Calculated properties

Q: What does PBEsol give for WC-type niobium(III) nitride in P-6m2?
A: The lowest optical phonon frequency at Γ (imaginary shown as negative) is 524.9 cm^-1.

Q: What does PBEsol give for wurtzite gallium(III) antimonide (ε_biax = -3% in the (10-10) plane)?
A: The lowest optical phonon frequency at Γ (imaginary shown as negative) is 25.52 cm^-1.

Q: What does SevenNet-0 (machine-learned potential) give for Ca2HfMnBi4 in P-4m2?
A: The lowest optical phonon frequency at Γ (imaginary shown as negative) is 26.42 cm^-1.

Q: What does PBEsol give for ScCu2InO4 in P-3m1 (ε_biax = +2% in the (0001) plane)?
A: The lowest optical phonon frequency at Γ (imaginary shown as negative) is 42.41 cm^-1.

Task: estimate the PBEsol result for Al2PAs in Pmn21.
Answer: lowest optical phonon frequency at Γ (imaginary shown as negative) 86.80 cm^-1

Q: What does MACE-MPA-0 (machine-learned potential) give for WCrO6 in P4/mmm?
A: The lowest optical phonon frequency at Γ (imaginary shown as negative) is -412.2 cm^-1.

Task: estimate the PBEsol result for Zn4S3Se in P3m1.
Answer: lowest optical phonon frequency at Γ (imaginary shown as negative) 45.81 cm^-1, relative permittivity ε_r (electronic contribution, averaged over directions) 6.347 and directionally averaged long-wavelength refractive index 2.519

Task: estimate the r2SCAN result for TiNb2TaC4 in P2/m.
Answer: lowest optical phonon frequency at Γ (imaginary shown as negative) 119.7 cm^-1